HSE run on Mo3Li4O11 (C2, #5) finished: calculated smallest valence-to-conduction band separation at the same k-point = 4.97 eV